r²SCAN+rVV10 gives GeK₄Se₄ (P-43n) a lowest optic-mode frequency ω_opt,min of 30 cm⁻¹, a highest Γ-point phonon frequency including LO–TO splitting of 292 cm⁻¹ and a K vibrational wavenumber (in phase with its own images) of 114 cm⁻¹.
r²SCAN+rVV10 predicts that HfPdTe₂ (P3m1) has a lowest optic-mode frequency ω_opt,min of 78 cm⁻¹ and a highest Γ-point phonon frequency including LO–TO splitting of 201 cm⁻¹.
DFT-r2SCAN predicts that F₆Hg₂Sn (I4/mmm) has a lowest optic-mode frequency ω_opt,min of -36 cm⁻¹.
r²SCAN+D4 predicts that Br₂Li₄Se (R3m) has a lowest optic-mode frequency ω_opt,min of 29 cm⁻¹, a highest Γ-point phonon frequency including LO–TO splitting of 415 cm⁻¹, a combined spectral width of the hyperbolic regions of 177 cm⁻¹ and a frequency of the softest polar mode of 29 cm⁻¹.
DFT-r2SCAN predicts that La3Rh4Ge16 (I4/mmm) has a lowest optic-mode frequency ω_opt,min of 29 cm⁻¹, a frequency of the highest optical mode at q = 0 neglecting LO–TO splitting of 267 cm⁻¹ and a La vibrational wavenumber (in phase with its own images) of 67 cm⁻¹.
r²SCAN+rVV10 gives thallium gallium selenide (TlGaSe₂) (I4/mcm) a lowest optic-mode frequency ω_opt,min of 19 cm⁻¹, a highest Γ-point phonon frequency including LO–TO splitting of 276 cm⁻¹ and a combined spectral width of the hyperbolic regions of 78 cm⁻¹.
r²SCAN+rVV10 predicts that KNaO₅Ti₂ (Cm) has a lowest optic-mode frequency ω_opt,min of 86 cm⁻¹, a highest Γ-point phonon frequency including LO–TO splitting of 942 cm⁻¹ and a combined spectral width of the hyperbolic regions of 603 cm⁻¹.
r²SCAN+rVV10 predicts that TlCuTe (Pnma) has a lowest optic-mode frequency ω_opt,min of 24 cm⁻¹ and a highest Γ-point phonon frequency including LO–TO splitting of 146 cm⁻¹.
r²SCAN+rVV10 gives dibismuth triselenide (Bi₂Se₃) (C2/m) a lowest optic-mode frequency ω_opt,min of 39 cm⁻¹ and a highest Γ-point phonon frequency including LO–TO splitting of 174 cm⁻¹.
r²SCAN+rVV10 predicts that Br₄Cl₄PbSc₂ (C2/m) has a lowest optic-mode frequency ω_opt,min of 25 cm⁻¹, a highest Γ-point phonon frequency including LO–TO splitting of 348 cm⁻¹, a combined spectral width of the hyperbolic regions of 198 cm⁻¹ and a frequency of the softest polar mode of 39 cm⁻¹.
r²SCAN+rVV10 gives HfPbSe₃ (Pnma) a lowest optic-mode frequency ω_opt,min of 22 cm⁻¹ and a highest Γ-point phonon frequency including LO–TO splitting of 221 cm⁻¹.
r²SCAN+rVV10 gives rubidium cadmium tribromide (RbCdBr₃) (Pnma) a lowest optic-mode frequency ω_opt,min of 26 cm⁻¹, a highest Γ-point phonon frequency including LO–TO splitting of 184 cm⁻¹, a combined spectral width of the hyperbolic regions of 90 cm⁻¹ and a frequency of the softest polar mode of 48 cm⁻¹.
r²SCAN+rVV10 gives CdI₈Pb₃ (R-3m) a lowest optic-mode frequency ω_opt,min of 11 cm⁻¹ and a frequency of the highest phonon mode of 133 cm⁻¹.
r²SCAN+rVV10 predicts that potassium vanadium trioxide (KVO₃) (P4mm) has a lowest optic-mode frequency ω_opt,min of -284 cm⁻¹ and a highest Γ-point phonon frequency including LO–TO splitting of 1002 cm⁻¹.
r²SCAN+rVV10 gives Pb2SiSe4 (Pnma) a lowest optic-mode frequency ω_opt,min of -51 cm⁻¹ and a highest Γ-point phonon frequency including LO–TO splitting of 456 cm⁻¹.
r²SCAN+rVV10 predicts that IIn₂LiSe₃ (Cm) has a lowest optic-mode frequency ω_opt,min of 28 cm⁻¹ and a highest Γ-point phonon frequency including LO–TO splitting of 362 cm⁻¹.
r²SCAN+rVV10 gives B₂KNbO₆ (Cm) a lowest optic-mode frequency ω_opt,min of 40 cm⁻¹, a highest Γ-point phonon frequency including LO–TO splitting of 1509 cm⁻¹ and a combined spectral width of the hyperbolic regions of 796 cm⁻¹.
r²SCAN+rVV10 gives AgCl₆LaRa (P-6) a lowest optic-mode frequency ω_opt,min of 14 cm⁻¹ and a frequency of the highest phonon mode of 233 cm⁻¹.
r²SCAN+rVV10 predicts that CsHgScSe3 (Pnma) has a lowest optic-mode frequency ω_opt,min of 17 cm⁻¹, a highest Γ-point phonon frequency including LO–TO splitting of 273 cm⁻¹, a combined spectral width of the hyperbolic regions of 156 cm⁻¹ and a frequency of the softest polar mode of 21 cm⁻¹.
r²SCAN+rVV10 predicts that cubic caesium tin chloride (Pm-3m) has a lowest optic-mode frequency ω_opt,min of -58 cm⁻¹ and a highest Γ-point phonon frequency including LO–TO splitting of 224 cm⁻¹.
r²SCAN+rVV10 predicts that KLi5Se3 (P3m1) has a lowest optic-mode frequency ω_opt,min of 61 cm⁻¹, a highest Γ-point phonon frequency including LO–TO splitting of 448 cm⁻¹ and a combined spectral width of the hyperbolic regions of 216 cm⁻¹.
r²SCAN+rVV10 predicts that CaPbPoTe (P4/mmm) has a lowest optic-mode frequency ω_opt,min of 20 cm⁻¹ and a highest Γ-point phonon frequency including LO–TO splitting of 177 cm⁻¹.
r²SCAN+rVV10 gives CaCl₆Pb₂ (P-62m) a lowest optic-mode frequency ω_opt,min of 25 cm⁻¹ and a frequency of the highest phonon mode of 255 cm⁻¹.
r²SCAN+rVV10 predicts that NiP₄Si₃ (P-43m) has a lowest optic-mode frequency ω_opt,min of 147 cm⁻¹ and a highest Γ-point phonon frequency including LO–TO splitting of 515 cm⁻¹.
r²SCAN+rVV10 gives Ra4PtSe3 (Pm-3m) a lowest optic-mode frequency ω_opt,min of 35 cm⁻¹ and a highest Γ-point phonon frequency including LO–TO splitting of 149 cm⁻¹.
r²SCAN+rVV10 predicts that I₆Ra₂Sr (P-3m1) has a lowest optic-mode frequency ω_opt,min of 28 cm⁻¹ and a frequency of the highest phonon mode of 132 cm⁻¹.
r²SCAN+rVV10 predicts that silver(I) dicyanamide (AgC₂N₃) (P3₁21) has a lowest optic-mode frequency ω_opt,min of 14 cm⁻¹, a highest Γ-point phonon frequency including LO–TO splitting of 2388 cm⁻¹, a combined spectral width of the hyperbolic regions of 170 cm⁻¹ and a frequency of the softest polar mode of 33 cm⁻¹.
r²SCAN+rVV10 predicts that KPb2SbTe4 (R-3m) has a lowest optic-mode frequency ω_opt,min of 31 cm⁻¹ and a highest Γ-point phonon frequency including LO–TO splitting of 161 cm⁻¹.
r²SCAN+rVV10 gives Ruddlesden-Popper Ba₂S₄Zr a lowest optic-mode frequency ω_opt,min of 58 cm⁻¹ and a highest Γ-point phonon frequency including LO–TO splitting of 439 cm⁻¹.
r²SCAN+rVV10 predicts that Br₆CuRb₂Rh (R-3) has a lowest optic-mode frequency ω_opt,min of 13 cm⁻¹, a highest Γ-point phonon frequency including LO–TO splitting of 227 cm⁻¹ and a Cu vibrational wavenumber (in phase with its own images) of 90 cm⁻¹.
DFT-r2SCAN gives Cs₂F₆LiTl (R-3m) a lowest optic-mode frequency ω_opt,min of -51 cm⁻¹.
r²SCAN+rVV10 gives BiBr₆Fr₃ (P4₂/m) a lowest optic-mode frequency ω_opt,min of 25 cm⁻¹ and a frequency of the highest phonon mode of 163 cm⁻¹.